PtPd2Ge4 [R-3m]
functional: HSE06
density of states within about 0.2 eV of the Fermi level: 0.298 states/eV per atom

monoclinic O6SrW2(010) surface [#12], slab thickness = 8.8 Å
functional: v2-sregTM
ionization potential: 6.0 eV

trigonal BLa2Pd6(0001) surface [#164], slab thickness = 21.2 Å
functional: r2SCAN
surface energy: 0.9 J/m²

hexagonal AlC3Ti4 [#194], Ni dopant on an Al site (NiAl), 25% Ni substitution
functional: r2SCAN+rVV10
density of states within about 0.4 eV of the Fermi level: 0.296 states/eV per atom

tetragonal B2FeRh5Ti2 [#127], neutral Fe on the Ti site (FeTi), simulation box of 40 atoms
functional: r2SCAN+rVV10
density of states within about 0.4 eV of the Fermi level: 0.608 states/eV per atom
spin polarisation near the Fermi level: -13.82 %
net spin moment of the cell: 24.69 μB
largest spin moment on one atom: 3.416 μB

D03 Fe3Ge, Mn dopant on a Ge site (MnGe), substituted fraction x = 1/8
functional: OFR2
density of states within about 0.4 eV of the Fermi level: 0.899 states/eV per atom
spin polarisation near the Fermi level: -28.38 %
net spin moment of the cell: 53.02 μB
largest spin moment on one atom: 2.515 μB

GaSe [P-6m2], Cr substituting for Ga (site 1 of 2), 1 in 16
functional: r2SCAN+D3(BJ)
remark: doubtful
substitution energy: 1.4 eV

rhombohedral Co2CuRu [#160]
functional: MS0
remark: doubtful: it includes the strain energy of another functional's geometry
energy of formation: 0.1 eV per atom

trigonal Mo2S3Se5Ta2 [#156], neutral Ta on the Mo site (TaMo) (site 2 of 2), 36-atom supercell, referenced to the pure elements
functional: optB88-vdW
remark: doubtful: it includes the strain energy of another functional's geometry
defect formation energy: -0.3 eV

tetragonal Al5Pt4Rh [#83]
functional: MACE-MPA-0 (machine-learned potential)
remark: doubtful: it relaxed to a cell whose proportions differ from the given one's by over 8%
volume: 14 Å³ per atom

Bi2SiTi4, (101)-cut slab, approximately 9 Å thick, indexed in the unit cell of the ordered structure
functional: HSEsol
work function: 3.8 eV

Co2Ir2Ru, (0001)-cut slab, thickness ≈ 10 Å, indices referred to the ordered cell, Rh substituted for the outermost Ir
functional: PBEsol+SOC
work function: 5.2 eV

hexagonal Ge3Y5 [#193], Sc dopant on a Ge site (ScGe), 16.7% Sc substitution
functional: LDA
density of states within about 0.4 eV of the Fermi level: 0.941 states/eV per atom

MnCoSi2 [C2/m]
functional: LDA
density of states within about 0.4 eV of the Fermi level: 0.387 states/eV per atom

cubic HfIrPdSc(110) surface [#216], slab thickness = 4.6 Å
functional: r2SCAN
surface energy: 1.5 J/m²

orthorhombic S4VW [#51]
functional: LDA
density of states within about 0.4 eV of the Fermi level: 0.506 states/eV per atom

orthorhombic MnN3Sr3 [#63]
functional: r2SCAN+rVV10
largest spin moment on one atom: 1.656 μB

hexagonal CoGa2Ti6 [#189], neutral H interstitial (H_i), simulation box of 27 atoms
functional: LDA
density of states within about 0.4 eV of the Fermi level: 1.161 states/eV per atom

monoclinic Hf2NiPdSi4 [#6], Sb dopant on a Si site (SbSi) (site 4 of 4), substituted fraction x = 1/16
functional: vdW-DF-C09
density of states within about 0.4 eV of the Fermi level: 0.484 states/eV per atom

Sc5MnCu4 [P4/mmm], (110) surface, 9.0 Å film
functional: r2SCAN
mean distance to the nearest neighbour: 2.659 Å
distance between the film's outermost nuclei: 7.045 Å
shortest distance between two atoms: 2.631 Å

HfIr2Sc, (100)-cut slab, approximately 9 Å thick, {110} in cubic notation, with platinum replacing the outermost iridium
functional: r2SCAN
density of states within about 0.2 eV of the Fermi level: 0.483 states/eV per atom

tetragonal CaGe2PtSi [#107], La dopant on a Ca site (LaCa), 20% La substitution
functional: LDA
density of states within about 0.4 eV of the Fermi level: 0.323 states/eV per atom

tetragonal Al3Co2Pt [#123]
functional: HSE06
calculated band gap: 0.0 eV

Hg2Zn3SeS3Te [Pm]
functional: PBEsol
energy of formation: -0.4 eV per atom

CdHg2S3 [Cc]
functional: PET-MAD-S 1.6+D3(BJ) (machine-learned potential)
shear modulus (Hill average): 11.45 GPa
Young's modulus (Hill average): 32.25 GPa
Poisson's ratio (Hill average): 0.408
longitudinal speed of sound in a polycrystal: 3.335 km/s
transverse speed of sound in a polycrystal: 1.315 km/s
elastic Debye temperature: 150.8 K

K4Pt2TeSe3 [Cm]
functional: HSE06
volume: 29 Å³ per atom

monoclinic As2Ni3Sb2(010) surface [#14], slab thickness = 15.9 Å
functional: BEEF-vdW
remark: doubtful: it includes the strain energy of another functional's geometry
surface energy: 0.8 J/m²

monoclinic AgSe3SrY [#12], neutral Se on the Ag site (SeAg), simulation box of 36 atoms
functional: r2SCAN
net spin moment of the cell: 1 μB
largest spin moment on one atom: 0.233 μB

NbWMo2 [F-43m], (110) surface, 6.7 Å film
functional: MS-PBEl
calculated band gap: 0.0 eV

trigonal As2Ga3P [#156], neutral As vacancy (VAs) (site 1 of 4), 36-atom supercell, referenced to the pure elements
functional: LDA
remark: doubtful: it includes the strain energy of another functional's geometry
defect formation energy: 3.3 eV

trigonal S3Se7Sn4V [#156], In dopant on a Sn site (In_Sn) (site 2 of 4), substituted fraction x = 1/12
functional: HSE06+D3(BJ)
remark: doubtful: it includes the strain energy of another functional's geometry
substitution energy: 0.7 eV

SrCaAuZn3 [Cm]
functional: LDA
density of states within about 0.4 eV of the Fermi level: 0.580 states/eV per atom